{"compound": "Pca2₁ ZrO2 with 6.25% Ga on cation sites and 3.12% F on anion sites", "system": "stress-free, one quasi-random Zr30Ga2O62F2 cell", "method": "r2SCAN+rVV10", "remark": "not checked against measurements", "lattice constant a [Å]": 5.282, "lattice constant b [Å]": 5.051, "lattice constant c [Å]": 5.074}
{"compound": "Ruddlesden-Popper Sr3Ti2O7 supercell (2 f.u.) containing 1 La and 1 Na on the Sr sublattice", "system": "lowest arrangement found, stress-free, space group P1, the ideal Ruddlesden-Popper cell's axes a ≤ b", "method": "PBEsol", "remark": "not checked against measurements", "lattice constant a [Å]": 3.862, "lattice constant b [Å]": 3.864, "lattice constant c [Å]": 20.298, "volume per formula unit [Å³]": 151.45, "mean bond angle at the anions that join octahedra [degrees]": 167.5, "largest deviation of a cell angle from 90° [degrees]": 0.1}
{"compound": "wurtzite AlN with 4.17% Sr and 4.17% Si on the cation sublattice", "system": "stress-free, one quasi-random Al44Sr2Si2N48 cell", "method": "r2SCAN+rVV10", "remark": "not checked against measurements", "lattice constant a [Å]": 3.129, "lattice constant c [Å]": 5.018}
{"compound": "wurtzite ZnO with 16.7% Na and 16.7% Ga on the cation sublattice", "system": "stress-free, one quasi-random Zn32Na8Ga8O48 cell", "method": "r2SCAN+rVV10", "remark": "not checked against measurements", "lattice constant a [Å]": 3.274, "lattice constant c [Å]": 5.221}
{"compound": "perovskite-phase LaYbO3", "system": "stress-free, space group Pnma, pseudocubic axes a ≤ b ≤ c", "method": "PBEsol", "lattice constant a [Å]": 4.152, "lattice constant b [Å]": 4.152, "lattice constant c [Å]": 4.159, "volume per formula unit [Å³]": 71.67}
{"compound": "polar orthorhombic (Pca21) ZrO2 with Sr on 6.25% of the cation sites and compensating vacancies on 3.12% of the O sites", "system": "(111) film at -2% biaxial strain, one quasi-random Zr30Sr2O62 cell", "method": "PBEsol", "remark": "not checked against measurements", "lattice constant a [Å]": 5.238, "lattice constant b [Å]": 5.036, "lattice constant c [Å]": 5.104}
{"compound": "Si", "method": "HSE06 (as a correction to r2SCAN forces)", "lattice constant a [Å]": 5.432, "experiment": "a = 5.43 Å (face-centred cubic)"}
{"compound": "polar orthorhombic (Pca21) HfO2 with Mg on 9.38% of the cation sites and compensating vacancies on 4.69% of the O sites", "system": "stress-free, one quasi-random Hf29Mg3O61 cell", "method": "r2SCAN+rVV10", "remark": "not checked against measurements", "lattice constant a [Å]": 5.187, "lattice constant b [Å]": 5.020, "lattice constant c [Å]": 5.050}
{"compound": "zinc-blende-type AlN alloyed with Zn and Si at cation fractions of 16.7% and 16.7%, respectively", "system": "stress-free, one quasi-random Al32Zn8Si8N48 cell", "method": "r2SCAN+rVV10", "remark": "not checked against measurements", "lattice constant a [Å]": 4.361}
{"compound": "cubic rocksalt (B1) Al0.83Sc0.17N with 16.7% indium substitution on the cation sublattice", "system": "stress-free, one quasi-random Al32Sc8In8N48 cell", "method": "PBEsol", "remark": "not checked against measurements", "lattice constant a [Å]": 4.247}
{"compound": "perovskite-phase LaLuO3", "system": "(001) film at +1% biaxial strain, space group P21/m, pseudocubic axes a ≤ b", "method": "r2SCAN+rVV10", "remark": "not checked against measurements", "lattice constant a [Å]": 4.192, "lattice constant b [Å]": 4.192, "lattice constant c [Å]": 4.119, "volume per formula unit [Å³]": 72.33, "mean bond angle at the anions that join octahedra [degrees]": 143.0, "largest deviation of a cell angle from 90° [degrees]": 1.8}
{"compound": "wurtzite GaN containing 12.5 at.% scandium relative to total cations", "system": "stress-free, one quasi-random Ga42Sc6N48 cell", "method": "HSE06", "lattice constant a [Å]": 3.227, "lattice constant c [Å]": 5.198}
{"compound": "layered hexagonal (held flat) AlN with Sc on 16.7% of the cation sites", "system": "clamped to the wurtzite phase's (0001) plane at +3% biaxial strain, one quasi-random Al40Sc8N48 cell", "method": "r2SCAN", "remark": "not checked against measurements", "lattice constant a [Å]": 3.279, "lattice constant c [Å]": 4.320}
{"compound": "wurtzite AlN with 8.33% Mg and 8.33% Hf on the cation sublattice", "system": "(0001) film at 0% biaxial strain, one quasi-random Al40Mg4Hf4N48 cell", "method": "LDA", "remark": "not checked against measurements", "lattice constant a [Å]": 3.155, "lattice constant c [Å]": 4.961}
{"compound": "Si-substituted wurtzite ZnO (cation-site fraction 2.08%) with compensating cation vacancies (cation-site fraction 2.08%)", "system": "stress-free, one quasi-random Zn46SiO48 cell", "method": "PBEsol", "remark": "not checked against measurements", "lattice constant a [Å]": 3.228, "lattice constant c [Å]": 5.201}
{"compound": "planar-constrained hexagonal h-GaN with 16.7% of the cations replaced by La", "system": "clamped to the wurtzite phase's (0001) plane at +3% biaxial strain, one quasi-random Ga40La8N48 cell", "method": "r2SCAN+rVV10", "remark": "not checked against measurements", "lattice constant a [Å]": 3.412, "lattice constant c [Å]": 5.101}